Computed values

Task: estimate the optB88-vdW//rev-vdW-DF2 result for the reaction MoHCp(CO)3* → MoH(CO)3* + (Cp)* on Mo(110) (remark: this method puts whole depositions too far uphill).
Answer: ΔE_r (each adsorbed species calculated separately) -0.07 eV

Task: estimate the optB88-vdW//r2SCAN+rVV10 result for the reaction AlH3(NMe3) → AlH3* + NMe3 (AlH3(NMe3) = trihydrido(trimethylamine)aluminium) on methylated amorphous SiO2 as a model for SiOCH, with 2.8 Si–CH3 nm⁻² and 1.4 OH nm⁻² (1.45 nm² cell) (remark: not checked against measurements; one patch of a glass that a learned potential made; the slab may have a lower form).
Answer: adsorbed-product state energy with respect to the isolated reactants -0.27 eV, reaction energy from the separated reactants to the separated products 0.34 eV and energy cost of desorbing the volatile by-product 0.61 eV

Task: estimate the HSE06-D3(BJ)//r2SCAN+rVV10 result for the reaction SiH2* → SiH* + H* (decomposition of an adsorbed fragment; the group's H moves to a surface Si atom that is bonded to its site) bridging neighbouring atoms of two dimers in one row (Si and Si) on otherwise clean Si(001)-2×1 with an in-plane strain of −3.0% (2.22 nm² cell) (remark: not checked against measurements; a state with two lone dangling bonds may have a lower, spin-polarized form; its electronic state is in doubt).
Answer: reaction energy (ΔE_rxn) 0.11 eV

Q: What does RPBE//rev-vdW-DF2 give for scission of surface-bound CCC(CH2)CO into surface-bound CH2CCC and CO on Ru(10-15) (remark: not checked against measurements)?
A: The ΔE_r (each adsorbed species calculated separately) is -0.53 eV.